Calculated properties

| Formula | Space group | Method | Mean distance d<sub>avg</sub> of the 11 nearest atoms from the Ni site [Å] |
|---|---|---|---|
| NiAg<sub>2</sub>Cu<sub>2</sub>Al<sub>5</sub> intermetallic | Cm | r²SCAN | 2.613 |